DFT results

Mg3HgO2S2 [C2, monoclinic]; DFT-PBEsol; K0: 79 GPa
CoCu7 [P21/m]; DFT-PBEsol; K0: 175 GPa
Cd4SnS5 [I4/mmm]; MACE-MPA-0 (machine-learned potential); K0: 64 GPa
Ga2Al6N6AsP [Cm, monoclinic]; SevenNet-l3i5 (machine-learned potential); K0: 121 GPa
RuCo2Ni [R3m]; PET-OMat-S (machine-learned potential); K0: 204 GPa
intermetallic TaNb4Fe [C2/m, monoclinic]; PET-OMat-S (machine-learned potential); K0: 183 GPa
intermetallic BaPt3 [R-3m, rhombohedral]; PET-OMat-S (machine-learned potential); K0: 72 GPa
In2Al3P2As3 [Imm2]; DFT-PBEsol; K0: 70 GPa
Ba2AgO2F [R-3m]; DFT-PBEsol; K0: 50 GPa
Nb3Rh [Pm-3n]; MACE-MPA-0 (machine-learned potential); K0: 194 GPa
iridium aluminum oxide (IrAlO4) [Cmmm, orthorhombic]; MACE-MPA-0 (machine-learned potential); K0: 173 GPa
SrBi2HfSO5 [P1, triclinic]; MACE-MPA-0 (machine-learned potential); K0: 51 GPa
Na2ScSbS4 [P2/m, monoclinic]; SG4; K0: 51 GPa
intermetallic CuSn2 [Fm-3m, cubic]; DFT (r2SCAN); K0: 73 GPa
NaLa2TlSeS3 [Pm, monoclinic]; PET-OMat-S (machine-learned potential); K0: 36 GPa
Mg4HfZrTi2O12 [R3, rhombohedral]; SevenNet-0+D3(BJ) (machine-learned potential); K0: 165 GPa